Simulation summary

Mg5HgSTe5 (space group Pmm2) by r2SCAN -> reciprocal of the direction-averaged inverse hole effective mass 0.530 m_0